gas-phase dissociation HfCp(OH)3 → HfCp(OH)2 + OH | r2SCAN-D4//ωB97X-D3(BJ) (remark: not checked against measurements) | BDE at 0 K: 5.24 eV
dissociation of NbCl5 into NbCl4 and Cl in the gas phase | PBE0-D3(BJ)//ωB97X-D3(BJ) (remark: not checked against measurements) | BDE at 0 K: 2.89 eV
the gas-phase dissociation SiCl2(py) → SiCl2 + pyridine, py: pyridine | ωB97M-V//ωB97X-D3(BJ) (remark: not checked against measurements) | BDE at 0 K: 1.00 eV
dissociation of CHFBr into CHBr and F in the gas phase | B2GP-PLYP-D3(BJ)//ωB97X-D3(BJ) (remark: not checked against measurements; a ground state's spin is unsure) | BDE at 0 K: 4.86 eV
gas-phase dissociation SbMe2(NHMe) → SbMe(NHMe) + CH3 | PBE0-D3(BJ)//ωB97X-D3(BJ) (remark: not checked against measurements) | BDE at 0 K: 2.38 eV
gas-phase dissociation Ti(iPr)(OMe)3 → Ti(OMe)3 + iPr | PBE0-D3(BJ)//ωB97X-D3(BJ) (remark: not checked against measurements) | BDE at 0 K: 2.00 eV
dissociation of SnH2(SiH3) into SnH(SiH3) and H in the gas phase | r2SCAN-D4//ωB97X-D3(BJ) (remark: not checked against measurements) | BDE at 0 K: 2.25 eV
gas-phase dissociation GaMe(AsH3) → GaMe + AsH3 | r2SCAN-D4//ωB97X-D3(BJ) (remark: not checked against measurements) | BDE at 0 K: 0.11 eV
unimolecular gas-phase decomposition of Hf(SiH3)Cl3 to HfCl3 + SiH3 | PBE0-D3(BJ)//ωB97X-D3(BJ) (remark: not checked against measurements) | BDE at 0 K: 2.61 eV
gas-phase dissociation HNsBu2 → CH3CHNHCH(CH3)CH2CH3 + C2H5, parent molecule: di-sec-butylamine | r2SCAN-D4//ωB97X-D3(BJ) (remark: not checked against measurements) | BDE at 0 K: 2.92 eV
gas-phase dissociation Ru(cod)(CO) → Ru(CO) + cod, cod: 1,5-cyclooctadiene | ωB97M-V//ωB97X-D3(BJ) (remark: not checked against measurements) | BDE at 0 K: 2.49 eV
the gas-phase dissociation SiBr2 → SiBr + Br | B2GP-PLYP-D3(BJ)//ωB97X-D3(BJ) (remark: not checked against measurements) | BDE at 0 K: 3.65 eV
dissociation of BrF4 into BrF3 and F in the gas phase | PBE0-D3(BJ)//ωB97X-D3(BJ) (remark: not checked against measurements) | BDE at 0 K: 1.25 eV
Ga(SiH3) → Ga + SiH3 (gas phase) | ωB97M-V//ωB97X-D3(BJ) (remark: not checked against measurements) | BDE at 0 K: 2.26 eV
gas-phase dissociation n-C3F7OCH3 → CH3OCFCF2CF3 + F, parent molecule: heptafluoropropyl methyl ether | r2SCAN-D4//ωB97X-D3(BJ) (remark: not checked against measurements) | BDE at 0 K: 5.01 eV
gas-phase dissociation SiH2(NHtBu) → SiH2 + NHtBu | r2SCAN-D4//ωB97X-D3(BJ) (remark: not checked against measurements) | BDE at 0 K: 3.38 eV
gas-phase dissociation ZrCpF → ZrF + Cp | B2GP-PLYP-D3(BJ)//ωB97X-D3(BJ) (remark: not checked against measurements; a ground state's spin is unsure; spin-contaminated) | BDE at 0 K: 4.83 eV
gas-phase dissociation Mo(NtBu)2Me → Mo(NtBu)Me + NtBu | r2SCAN-D4//ωB97X-D3(BJ) (remark: not checked against measurements; the double hybrid and the other functionals disagree) | BDE at 0 K: 4.74 eV
gas-phase dissociation TaF5(OMe2) → TaF5 + Me2O | r2SCAN-D4//ωB97X-D3(BJ) (remark: not checked against measurements) | BDE at 0 K: 1.07 eV
the gas-phase dissociation HfMe2 → HfMe + CH3 | B2GP-PLYP-D3(BJ)//ωB97X-D3(BJ) (remark: not checked against measurements; the spin-orbit correction may lower a closed shell slightly too much) | BDE at 0 K: 3.02 eV
dissociation of C2F5Cl into C2F5 and Cl in the gas phase, parent molecule: chloropentafluoroethane | ωB97M-V//ωB97X-D3(BJ) (remark: not checked against measurements) | BDE at 0 K: 3.66 eV
gas-phase dissociation Me2NNH2 → CH3NNH2 + CH3, parent molecule: 1,1-dimethylhydrazine | ωB97M-V//ωB97X-D3(BJ) (remark: not checked against measurements) | BDE at 0 K: 2.68 eV
gas-phase dissociation PH2(OtBu) → PH2 + OtBu | ωB97M-V//ωB97X-D3(BJ) (remark: not checked against measurements) | BDE at 0 K: 3.39 eV
the gas-phase dissociation RhF2(NH2) → RhF2 + NH2 | r2SCAN-D4//ωB97X-D3(BJ) (remark: not checked against measurements; a ground state's spin is unsure) | BDE at 0 K: 2.20 eV
dissociation of CF2ICF2I into CF2ICFI and F in the gas phase, parent molecule: tetrafluoro-1,2-diiodoethane | PBE0-D3(BJ)//ωB97X-D3(BJ) (remark: not checked against measurements) | BDE at 0 K: 4.62 eV
the gas-phase dissociation InMe2(OCH2CF3) → InMe2 + OCH2CF3 | ωB97M-V//ωB97X-D3(BJ) (remark: not checked against measurements) | BDE at 0 K: 3.72 eV
gas-phase dissociation SiCpF3 → SiCpF2 + F | r2SCAN-D4//ωB97X-D3(BJ) (remark: not checked against measurements) | BDE at 0 K: 6.81 eV
gas-phase dissociation NbO(OMe)3 → NbO(OMe)2 + OCH3 | ωB97M-V//ωB97X-D3(BJ) (remark: not checked against measurements) | BDE at 0 K: 4.53 eV
the gas-phase dissociation B(SiMe3)Cl2 → B(SiMe3)Cl + Cl | CCSD(T)//ωB97X-D3(BJ) (remark: not checked against measurements) | BDE at 0 K: 5.07 eV
In(OAc) → In + OAc (gas phase) | PBE0-D3(BJ)//ωB97X-D3(BJ) (remark: not checked against measurements) | BDE at 0 K: 4.17 eV
dissociation of MgClI into MgI and Cl in the gas phase | B2GP-PLYP-D3(BJ)//ωB97X-D3(BJ) (remark: not checked against measurements) | BDE at 0 K: 4.61 eV
dissociation of SiClBr into SiBr and Cl in the gas phase | CCSD(T)//ωB97X-D3(BJ) (remark: not checked against measurements) | BDE at 0 K: 4.34 eV